Calculated properties

trigonal LaIr2O6 (P-31m); r2SCAN linear response; linear-response Curie–Weiss temperature ΘCW: 724 K; magnon velocity from linear response: 15.8 km/s; mean-field Néel temperature T_N from linear-response theory: 775 K
cubic Fe2O3 (Ia-3), transition: Néel; r2SCAN+U linear response; linear-response Curie–Weiss temperature ΘCW: -742 K; vs experiment: Fe2O3 (α, R-3c): Curie-Weiss temperature = -2940 K (from susceptibility well above the Néel temperature)